DFT-r2SCAN predicts that an O atom (bonded to 2 Ga and 1 Zn; 3.99 Å from the defect) at an O vacancy holding one H (charge -1; as H on metal; the missing O was bonded to 1 In and 2 Ga; nearest metals Ga at 1.8 Å, Ga at 2.0 Å, In at 2.5 Å, Zn at 3.3 Å and Ga at 3.4 Å) in amorphous phase of In-Ga-Zn-O with 1:4:1 cation stoichiometry (remark: such values missed their lab check; a learned potential made the glass; it may ionize in a larger cell; metals trap two of the electrons, and in HSE06 such forms are almost never as stable as charge +1) has a ¹⁷O quadrupolar coupling constant C_Q of 5.69 MHz and an electric field gradient asymmetry parameter of 0.47. HSE06 on r2SCAN geometries gives an O atom (bonded to 2 In and 2 Zn; 3.36 Å from the defect) at an O vacancy (charge 0; the missing O was bonded to 2 In and 2 Zn; nearest metals In at 1.5 Å, Zn at 1.8 Å, Zn at 2.2 Å, Ga at 3.0 Å and In at 3.1 Å) in amorphous In-Ga-Zn oxide (In:Ga:Zn = 1:1:4) (remark: such values missed their lab check; a learned potential made the glass) a ¹⁷O quadrupolar coupling constant C_Q of 1.45 MHz. DFT-r2SCAN gives a S_C-H_i pair in 4H-SiC (4H polytype, charge +1, on the C site with 4 Si at 1.89 Å, atom: S with 4 Si at 2.17 to 2.34 Å, part of the defect) a ground-state Bader charge of S of -1.57 e. transition-state theory on RPBE//r2SCAN+rVV10 gives the etch step (*Ge)2(*SiF)GeF → (*Ge)2GeF2 + *Si (F moving from its neighbour; once the site has reacted with 1 F2) on bare Si0.5Ge0.5(100), with buckled dimers (p(2×2)) (1.22 nm² cell) (remark: r2SCAN+rVV10 missed its lab check on barriers; one random arrangement of the alloy) a log10 of the first-order rate constant (s⁻¹) for crossing the reaction barrier at 25 °C of -25.8, a log10 of the first-order rate constant (s⁻¹) for crossing the reaction barrier at 250 °C of -9.0 and a log10 of the first-order rate constant (s⁻¹) for crossing the reaction barrier at 600 °C of -0.1. DFT-r2SCAN predicts that Cu on In's site near the interface of amorphous HfO2 on amorphous In3GaZn2O8 (0.6 Å into the amorphous In3GaZn2O8 from interface 2, at a site bonded to 6 O) (remark: one site in one model; the glass itself may hold the carrier; includes a wider rearrangement of the stack; involves a charge at which the stack's own anions bond to each other; a broken-symmetry spin state) has a Fermi level above the amorphous In3GaZn2O8 VBM at which charge states +2 and +1 have equal formation energy of 0.38 eV. HSE06 ΔSCF on r2SCAN+rVV10 geometries gives a Mo atom (in ClMoO2; bonded to 2 O and Cl, and to 2 O of the surface) of reacted MoO2Cl2 (split into ClMoO2 (on O and Zn) and Cl (on Zn)) on clean wz-ZnO(10-10) surface (coverage 0.75 per nm²) (remark: its lab check passed, but had no case like this; its calibration, in a metal, may not carry over; other products may be lower; less sure, as electrons probably drifted into a level that the hole pulls down; functionals disagree widely; less sure for a transition metal in a compound) a BE(Mo 3d5/2) relative to E_vac of the surface prior to adsorption (single-line experimental calibration) of 238.08 eV. rev-vdW-DF2 gives the band of the skeletal bend at N bonded to two C, Hf and Ir (mixed with the skeletal bend at Hf bonded to three Ir and three N; the lower in wavenumber of 2 such; 2 modes per cell) at the reacting site after the step Hf(NMe2)4 → Hf(NMe2)3* + NMe2* on bare Ir(111) (1.0 nm² cell) (remark: such values missed their lab check in r2SCAN+rVV10; the product may have lower forms) a mean harmonic wavenumber weighted by IR intensity of 429 cm⁻¹. r2SCAN+rVV10 gives an N atom (bonded to 2 C and Hf, and to Si of the surface; one of 2 alike) of intact adsorbed HfCp(NMe2)3 on pristine β-Si3N4(0001) (coverage 0.67 per nm²) (remark: the surface is metastable, as it has a lower form; partly dissociated, with a bond stretched by over 18%; at best metastable, as a reacted form is lower) a r(N-C) of 1.49 Å, a r(N-Hf) of 2.36 Å, a r(N_ads–Si_surf) of 1.79 Å and a height z (z = 0 at the top heavy atom of the adsorbate-free surface) of 1.3 Å. B2GP-PLYP-D3(BJ)//ωB97X-D3(BJ) gives the gas-phase dissociative ionization e⁻ + Zr(vinyl)(NMe2)3 → Zr(vinyl)(NMe2)2 + NMe2⁺ (rearranged) + 2 e⁻ (remark: not checked against measurements) a thermodynamic threshold energy at 0 K of 9.64 eV. PBEsol with a finer k-mesh on r2SCAN+rVV10 geometries gives a wurtzite-phase Al0.67Sc0.33N(0001) layer between two tungsten (110) contacts held at the same potential (8 cation planes thick, ordered alloy with zigzag chains of the rarer cation, bcc W strained to fit the film, abrupt single-domain model, with 2/3 N added for each outermost cation at its top interface, polarized toward the top interface) (remark: not checked against measurements; includes any change in the interface's reconstruction) an excess-N formation energy E_f relative to the stoichiometric interface (μN from N2 at 0 K, uncorrected) of -2.08 eV per N added. DFT-r2SCAN predicts that Ag solute in MoP (P-6m2) (rich limits set by the pure elements or spontaneous vacancies, ignoring other compounds) (remark: this method missed its lab check; this route is in doubt) has an equilibrium activation energy Q for diffusion via Mo vacancies in the Mo-rich limit, measured from its lowest-energy site of 6.50 eV and an equilibrium Ea for Mo-vacancy-assisted diffusion from the ground-state site, P-rich of 4.51 eV. optB88-vdW on rev-vdW-DF2 geometries predicts that an ordered monolayer of the carboxylic acid C7H5F9O2 (R-COOH → RCOO* + H*, R = 1H,1H,2H,2H-perfluorohexyl, H* on a surface anion) on bare monoclinic ZrO2(-111) substrate (2.25 molecules per nm², 1 per cell) (remark: this kind of calculation missed its lab check; such changes were mostly too negative) has a work function change upon coating (vacuum level shift, no band bending) of -0.68 eV.